Simulation summary

surface-fluorinated bixbyite Y2O3(111) (3.1 × 10¹⁴ bridging F/cm²) after HF uptake of 1.0 × 10¹⁴ cm⁻², periodic surface cell, 1.94 nm² in area by r²SCAN+rVV10 (remark: from a provisional projection) → avg. ICOHP (O–Y back bonds, intact), before modification, surface O binding 1 added H -4.39 eV, mean ICOHP per intact O–Y back bond in the modified surface, surface O carrying 1 added H -2.55 eV